DFT results

compound; space group; case; method; result
Ti2NbTa2C5; Cm; -; DFT (PBE); electronic density of states near the Fermi level (within about 0.4 eV) 0.313 states/eV per atom
NbAlN2; P-3m1; (11-20) surface, 4.3 Å film; DFT (r2SCAN); work function 3.64 eV